Computed values

At the r2SCAN+rVV10 level, a cluster of 4 bismuth atoms on the molybdenum (110) surface with half a monolayer of oxygen ordered (2×1) in threefold hollow sites (lowest heaped or upright form) shows a closest Bi···Bi contact within the cluster of 2.99 angstrom, a shortest distance to a surface Mo atom of 2.95 angstrom, a Q_Bader of the cluster of 0.27 e, a total Hirshfeld spin moment of the cluster of 0.0 Bohr magnetons and a metal–support adhesion energy of the whole cluster, with the free cluster held in its adsorbed shape (positive if bound) of 3.50 eV.